Formula & Symmetry & Case & Functional & Density of states N(E) averaged over approximately E_F ± 0.2 eV [states/eV per atom] \\
\hline
cubic PdNi4S8(0 0 1) surface & F-43m & 9.4 Å thick film & WC & 0.550 \\
ScTiIr & P-62m & (10-10) surface, 15.0 Å film & vdW-DF3-opt1 & 1.237 \\
tetragonal TiNb(1 0 0) surface & P4/nmm & 13.0 Å thick film & r²SCAN & 1.436 \\
rhombohedral TaCoNiSi3(11-20) surface & R3m & 3.9 Å thick film & r²SCAN & 0.493 \\